an O vacancy with added SH near the interface of amorphous SiO2 on amorphous InGaZnO4 (model 2) (0.5 Å into the amorphous InGaZnO4 from interface 1) was studied in r2SCAN meta-GGA (remark: one site in one model; includes a wider rearrangement of the stack; the passivant doesn't stay bonded at the defect; not checked against measurements), where its binding energy (positive if bound) relative to a free SH radical (charge +1 before and after) equals 4.63 eV.